Calculated properties

amorphous InGaZnO4 (cooled at 3 K/ps), H atom (of a hydroxyl; nearest O at 0.988 and 1.82 Å; its O has Zn at 2.11 Å (which has 5 O), In at 2.24 Å (6 O), Zn at 2.48 Å (5 O)) at interstitial H (charge -1; as a hydroxyl; nearest metals In at 2.5 Å, In at 2.5 Å, In at 2.7 Å, Zn at 2.8 Å and Zn at 2.8 Å)
functional: r2SCAN
remark: such values missed their lab check, which had only other elements; a learned potential made the glass; it may ionize in a larger cell; metals trap two of the electrons, and in HSE06 such forms are almost never as stable as charge +1; includes a lasting rearrangement of the glass
²H NMR quadrupolar coupling parameter C_Q: 0.220 MHz
EFG tensor asymmetry: 0.07